[learned potential, on a structure that it relaxed and DFT didn't] Co₂NiPt₃ (Cmmm, orthorhombic), (001) facet: E_ads(C) from an ML potential on its own relaxed geometry without DFT relaxation = 1.36 eV
[learned potential, on a structure that it relaxed and DFT didn't] Be8Hf9Te8 (P-3m1), (0001) surface: E_ads(C) from an ML potential on its own relaxed geometry without DFT relaxation = 2.17 eV
[learned potential, on a structure that it relaxed and DFT didn't] BeFePt₂ (P4/mmm, tetragonal), (102) facet, slab: large: E_ads(C) from an ML potential on its own relaxed geometry without DFT relaxation = 2.72 eV, E_ads(O) from an ML potential on its own relaxed geometry without DFT relaxation = -0.45 eV, ΔΔE_ads(C − O) with both relaxation and energies from a machine-learning interatomic potential and no DFT relaxation = 3.17 eV
[learned potential, on a structure that it relaxed and DFT didn't] γ′-Ni3Al (Pm-3m), (100) surface, slab: large: E_ads(C) from an ML potential on its own relaxed geometry without DFT relaxation = 0.40 eV, E_ads(O) from an ML potential on its own relaxed geometry without DFT relaxation = -0.62 eV, ΔΔE_ads(C − O) with both relaxation and energies from a machine-learning interatomic potential and no DFT relaxation = 1.02 eV
[learned potential, on a structure that it relaxed and DFT didn't] Ge₂NiRh (Pmn2₁, orthorhombic), (101) facet, slab: large: E_ads(C) from an ML potential on its own relaxed geometry without DFT relaxation = 3.21 eV, adsorption energy of CH₃ predicted by a machine-learned interatomic potential on its own optimized structure, with no DFT optimization = 0.08 eV, MLIP-predicted ΔE_C* − ΔE_CH₃* on a structure relaxed with the MLIP only = 3.14 eV
[learned potential, on a structure that it relaxed and DFT didn't] AlMgPt₂ (Fm3̄m, cubic), (110) facet, slab: large: E_ads(C) from an ML potential on its own relaxed geometry without DFT relaxation = 3.03 eV, E_ads(O) from an ML potential on its own relaxed geometry without DFT relaxation = -0.17 eV, adsorption energy of CO predicted by a machine-learned interatomic potential on its own optimized structure, with no DFT optimization = -0.81 eV
[learned potential, on a structure that it relaxed and DFT didn't] BMg₂Pt₃ (P4₃32, cubic), (110) facet, slab: large: E_ads(C) from an ML potential on its own relaxed geometry without DFT relaxation = 2.69 eV, E_ads(O) from an ML potential on its own relaxed geometry without DFT relaxation = -0.86 eV, ΔΔE_ads(C − O) with both relaxation and energies from a machine-learning interatomic potential and no DFT relaxation = 3.55 eV